DFT results

Compound  Symmetry  System  Functional  Surface energy σ [J m-2]
ordered In0.8Ga0.2As  I-4  (100)-oriented surface, 19.0 Å film  PET-MAD-S 1.6 (machine-learned potential)  0.92